DFT results

According to PBE+D3(BJ), hexagonal InGaSSe [P-6m2, hexagonal] ((0001) in-plane biaxial strain of -1.5%) (remark: without LO-TO splitting) has a highest Γ-point phonon frequency of 327 cm-1.